DFT results

With r2SCAN+rVV10, we obtain for the band of the twist of CH2 bonded to C and N (one mode per cell) at the reacting site before the step O-Hf(NEtMe)(OH)2* + H2O → O-Hf(OH)3* + HNEtMe (earlier: Hf(NEtMe)4 binds at O-H and loses NEtMe as HNEtMe, then H2O replaces the grafted group's NEtMe with OH, releasing HNEtMe (twice)) on (101)-oriented alpha-cristobalite SiO$_{2}$ with 4.9 Q3 Si-OH surface sites per nm² (1.6 nm² supercell) (remark: not checked against measurements) an absolute IR intensity A per cell (E-field perpendicular to the surface) of 2.6 km/mol. Calculations on the band of the rock of SiH3 bonded to Si (2 modes per cell) at the reacting site after the step SiH4(g) → SiH3* + H* (at an adatom and the nearest rest atom (bare Si and bare Si)) on clean silicon (111)-2×2 with adatoms (1.5 nm² supercell) with r2SCAN+rVV10 (remark: not checked against measurements; the product may have lower forms) yield an absolute IR intensity A per cell (E-field perpendicular to the surface) of 0.0 km/mol.